Calculated properties

r2SCAN gives an additional nickel atom in the amorphous Ta2O5 matrix (charge state +3, averaged over the lowest-energy site in each cell) (remark: this method missed its lab check; a learned potential made the glass) a shortest Ni–X distance (X = any atom) of 1.80 Å.
r2SCAN predicts that an In atom (with a share of the trapped electrons; neighbours O at 2.21, 2.25, 2.26 and 2.28 Å; nearest metal In at 2.83 Å; 1.59 Å from the defect) at an O vacancy with one H 3.5 Å away (charge -1; as H on metal; the missing O was bonded to 3 In and 1 Ga; the metals nearest to the vacant site are In at 1.6 Å, In at 1.8 Å, In at 2.2 Å, Zn at 3.5 Å and Ga at 3.6 Å) in InGaZnO4 in the amorphous phase (remark: such values missed their lab check, which had only other elements; a learned potential made the glass; metals trap two of the electrons, and in HSE06 such forms are almost never as stable as charge +1) has a ¹¹⁵In quadrupolar coupling constant C_Q of -202 MHz and a quadrupole asymmetry parameter η of 0.47.
r²SCAN+rVV10//rev-vdW-DF2 predicts that the C(CH3)(NCH3)N(CH3)Si ring adsorbed on Ni(111) (remark: the same calculation in rev-vdW-DF2 missed its lab check; a bond is so stretched that an adsorbate may be little more than its pieces; some starts fell apart, so it may be short-lived) has a formation energy relative to CH4(g), NH3(g), SiH4(g) and H2(g) of 3.31 eV.
optB88-vdW//rev-vdW-DF2 gives the reaction SiH2Cl2* → SiH2Cl* + Cl* on Ru/Si-terminated CsCl-type RuSi(110) precovered with 12.3 O per nm² (0.97 nm² cell) (remark: the same calculation in rev-vdW-DF2 missed its lab check on clean surfaces' barriers; the layer has a lower arrangement that the search missed; the surface itself rearranges; the layer rearranges into a higher form than its reference, and a lower one may exist; the search may have missed a lower arrangement of the layer; may include a further rebuilding of the surface; only an estimate, as no saddle converged; it binds differently on the clean surface) a coverage-induced shift of the transition-state energy from its clean-surface value, both relative to the gas phase of 2.31 eV.
HSE06 gives a defect pair of Fe substituting for Ga and Zr substituting for Ga (Fe_{Ga}–Zr_{Ga}) in β-Ga2O3 (minimum-energy configuration at every charge state) (remark: not checked against measurements) a relaxation volume in charge state 0 of 12.9 Å3.
RPBE//rev-vdW-DF2 predicts that Ta((CH3)3CN)(N(CH3)2) adsorbed on Al-terminated Al3Ta(110) precovered with 17.2 Al per nm² (1.4 nm² cell) (remark: the same calculation in rev-vdW-DF2 missed its lab check on clean surfaces; the surface itself rearranges) has a formation energy relative to Ta(s), CH4(g), NH3(g) and H2(g) of 6.17 eV and an E_ads − E_ads(clean surface), positive if weaker of 0.78 eV.
r2SCAN predicts that Hg substituting for Sn (Hg_{Sn}) in rutile SnO2 [P4_2/mnm, tetragonal] (minimum-energy configuration at every charge state) (remark: not checked against measurements) has a relaxation volume at charge +1, Fermi level at the top of the valence band of 1.5 Å3 and a relaxation volume for q = +1, E_F at the CBM of 10.1 Å3.
LAK on r²SCAN geometries gives an O atom (bonded to 4 In; 3.96 Å from the defect) at an O vacancy holding one H (charge -1; as H on metal; the missing O was bonded to 4 In; nearest metals In at 2.0 Å, In at 2.0 Å, In at 2.5 Å, In at 2.5 Å and Zn at 3.4 Å) in amorphous In-Ga-Zn oxide (In:Ga:Zn = 10:1:1) (remark: such values missed their lab check; a learned potential made the glass; it may ionize in a larger cell; metals trap two of the electrons, and in HSE06 such forms are almost never as stable as charge +1) an oxygen-17 quadrupolar coupling C_Q of -1.67 MHz.
r2SCAN gives Pt substituting for Zn (Pt_{Zn}) in ZnO (M_tot = 2 μ_B at q = +2, M_tot = 1 μ_B at q = +1) (remark: the spin is unsure; from an extrapolated curve; such values missed their lab check) a lattice relaxation energy in charge state +2, starting from the relaxed structure of charge state +1 of 0.56 eV and a Huang–Rhys factor S for relaxation in charge state +2 from the geometry of charge state +1 of 37.
optB88-vdW on rev-vdW-DF2 geometries predicts that an ordered monolayer of the thiol C6HF5S (R-SH → RS* + H*, R = pentafluorophenyl, H* on a surface anion) on clean monoclinic ZrO2(-111) (2.25 molecules/nm², 1 per cell) (remark: this kind of calculation missed its lab check; such changes were mostly too negative) has a WF shift vs. uncoated substrate (flat-band vacuum-level step) of 0.26 eV.
LAK on r²SCAN geometries predicts that a Ga atom (bonded to 4 O; 2.61 Å from the defect) at interstitial H (charge -1; as a hydroxyl; nearest metals In at 2.5 Å, In at 2.6 Å, Ga at 2.6 Å, In at 2.6 Å and In at 2.8 Å) in a-InGaZnO (In:Ga:Zn = 3:2:1) (remark: such values missed their lab check; a learned potential made the glass; it may ionize in a larger cell; metals trap two of the electrons, and in HSE06 such forms are almost never as stable as charge +1) has a ⁷¹Ga C_Q of 17.7 MHz.
r²SCAN+rVV10 gives the reaction Ge-Ge + NH3 → Ge-NH2 + H-Ge of one molecule with one Ge-Ge bond in GeSe glass (at one 2.5 Å bond picked for a low transition state and for a low product, with the attacked Ge bonded to 3 Se and 1 Ge, and the leaving Ge to 4 Ge at angles of 82°, 107° and 112° to the bond) (remark: a learned potential made the glass) a calculated E_g(Γ) before the molecule arrives of 0.94 eV, a calculated cell bandgap at the Γ point with the molecule adjacent, prior to reaction of 0.98 eV, a calculated E_g(Γ) at the transition state of 1.07 eV and a calculated Γ-point band gap of the product supercell of 1.05 eV.
DD-PBE0 on r²SCAN geometries predicts that an extra Ir atom in amorphous SiOₓ with x = 1.5 (charge +3, Fermi level at mid-gap, mean over cells' lowest sites) (remark: not checked against measurements; the glass is a bond-switching model) has a solution energy with a gas-phase Ir atom as reference of 0.46 eV.
DD-PBE0 on HSE06 geometries predicts that a defect pair of F substituting for N and Zn substituting for Ga (F_{N}–Zn_{Ga}) in GaN (charge 0, spin 1/2, about C1 symmetry, nucleus: Ga with 4 N at 1.94 to 1.95 Å, 3.16 Å from the atom with the most spin) (remark: this charge is never the stable one; the isotropic part lacks core polarization) has a ⁶⁹Ga isotropic hyperfine coupling of 79.9 MHz and a ⁶⁹Ga anisotropic hyperfine parameter b (A∥ = a + 2b) of 3.22 MHz.
RPBE on r²SCAN geometries predicts that vacancy-assisted Mn migration in Ti2CN [I4_1/amd, tetragonal] (ordered-alloy cell, substitutional defect at Ti as a complex with a Ti monovacancy) (remark: the same calculation in r2SCAN missed its lab check; diffusion in real samples may be far faster) has an activation energy for diffusion including the vacancy formation energy relative to bulk titanium of 8.60 eV.
r2SCAN predicts that β-Ga2O3 (C2/m) with As on 4.17% of the Ga sites (1.6×10²¹ cm⁻³) (periodic array of neutral dopants, site beside 6 O, at the undoped r2SCAN lattice, lowest competing form, moved to the site beside 4 O, site symmetry m) (remark: not checked against measurements) has an energy relative to the preferred form with site symmetry m of 0.22 eV, a ⟨d_NN⟩ around As of 1.930 Å, a smallest first-neighbour distance around arsenic of 1.823 Å, a longest first-neighbour distance around the arsenic atom of 2.165 Å and a displacement of the As atom from its ideal lattice site of 0.27 Å.
r2SCAN predicts that W substituting for Ru at the coincidence interface of RuAl(110) with N-terminated TiN(111) (one solute atom per 1.64 nm², matched at 13:21 surface cells, rotated by 11.3°, TiN strained by 1.7% and -1.2%) (remark: this method missed its lab check; an idealized interface, with no sites tried inside the TiN; the host has moments that may be an artifact) has a solute-induced change in the work of separation per solute atom in the Rice-Wang model, solute on the TiN side after fracture (negative = embrittling) of -0.07 eV and a solute-induced change in the work of separation per unit area, with the solute left on the TiN fracture surface of -0.01 J/m2.
DD-PBE0 on HSE06 geometries predicts that a defect pair of Sr substituting for Hf and Ti substituting for Hf (Sr_{Hf}–Ti_{Hf}) in HfZrO4 [Pc, monoclinic] (polar orthorhombic phase, Hf and Zr in alternate (001) planes, charge -1, spin 1/2, about C1 symmetry, nucleus: Hf with 7 O at 2.04 to 2.27 Å, 3.14 Å from the atom with the most spin) (remark: this charge is never the stable one; the isotropic part lacks core polarization) has an isotropic hyperfine coupling constant of ¹⁷⁷Hf of -5.50 MHz and a dipolar ¹⁷⁷Hf hyperfine coupling constant T (A∥ = a_iso + 2T) of -0.23 MHz.
rev-vdW-DF2 predicts that the reaction Rh(EtCp)(chd)* → Rh(cyclo[CH2CHCHCHCHCH])(EtCp)* + H* on Rh(111) precovered with 1.3 (EtCp) per nm² (1.57 nm² cell, chd: 1,3-cyclohexadiene) (remark: this method missed its lab check on clean surfaces' barriers; any barrier to entering the layer is left out) has a TS energy vs. gas-phase reactant of -0.45 eV.
ωB97M-V//ωB97X-D3(BJ) gives the gas-phase protolysis SiH3N(CH3)2 + CH3C(O)OH → SiH2(N(CH3)2)(OC(CH3)(O)) + H2 an Eckart κ(T) for the highest transition state at T = 100 °C of 1.4, an Eckart κ(T) for the highest transition state at T = 200 °C of 1.2, an Eckart κ(T) for the highest transition state at T = 300 °C of 1.2 and an Eckart κ(T) for the highest transition state at T = 400 °C of 1.1.
RPBE gives Zn diffusion along the Cu(111)/β-Si3N4(0001) coincidence interface (9:1 surface unit cells, twist angle 0°, in-plane strain in Si3N4 of -0.3% and -0.3%) (remark: the same calculation in r2SCAN missed its lab check; an idealized interface) a Zn–V pair migration energy along [-101] (Cu sites) of 0.84 eV and a Zn–V pair migration energy along [1-21] (Cu sites) of 0.84 eV.
RPBE gives diffusion of the interstitial N along the coincidence interface of Al-terminated θ-CuAl2(001) with Ta-terminated WC-type TaN(0001) (3:15 surface unit cells, twist angle 15°, in-plane strain in TaN of 0.1% and -3.7%) (remark: the same calculation in r2SCAN missed its lab check; an idealized interface; some host atoms leave their sites in the lowest form) an E_m along [010] of 1.71 eV, an E_m along [-100] of 1.71 eV, an excess migration barrier over bulk for the easiest direction of 0.21 eV and a migration barrier in the easiest direction minus the bulk's, plus the segregation energy of -0.26 eV.
r²SCAN+rVV10 gives a single Al adatom at a B step (with a triangular microfacet), with Mg in every second site of its edge, of Al(111) (remark: the added element's arrangement is assumed) an energy change for attachment to the step from the lower terrace, relative to the terrace site of -0.596 eV.
transition-state theory on r²SCAN+rVV10 predicts that the etch step (*O)3Si(OH) + HF(g) + HF(g) → (*O)3SiF + HF(g) + H2O(g) (HF replacing OH, with a second HF as the proton's relay) on amorphous SiO2 with 2.1 OSiMe3 and 2.1 OH per nm² (at the Si that starts bonded to O at 1.60, O at 1.61, O at 1.62 and O at 1.65 Å, whose 1.62 Å bond breaks, 1.45 nm² cell) (remark: this method missed its lab check on barriers; one patch of a glass that a learned potential made; one site of one small amorphous model) has a log base 10 of the per-second reaction rate constant of the adsorbed species at 25 °C of -4.2, a log base 10 of the per-second reaction rate constant of the adsorbed species at 250 °C of 2.9 and a log base 10 of the per-second reaction rate constant of the adsorbed species at 600 °C of 6.8.